HSE gives La on Hf's site next to Sc on Hf's site in HfO2 (Pca21) (remark: the host may rearrange around La_Hf–Sc_Hf(0)) a total magnetization for charge state q = 0 of 0 μ_B.
HSE gives substitutional Ti on the Zr site in m-ZrO2 (remark: the host may rearrange around Ti_Zr(+2)) a total magnetization for charge state q = +2 of 2 μ_B.